crystal; case; method; remark; result
freestanding (001)-oriented HfO2 thin film 4 cation layers thick, cut from the ferroelectric orthorhombic Pca2_1 phase; [001] polar axis, fluorine replacing oxygen 2 for 1, 2 O replaced per 26 Å² on each face, face polarity from the unrelaxed cut; LDA on r2SCAN+rVV10 geometries; not checked against measurements; energy of the crystal that it was cut from relative to the bulk monoclinic (P21/c) phase 48.6 meV per cation
the gas-phase dissociative ionization e⁻ + In(OiPr) → In + OiPr⁺ (rearranged) + 2 e⁻; -; CCSD(T)//ωB97X-D3(BJ); not checked against measurements; thermochemical threshold energy at 0 K 9.24 eV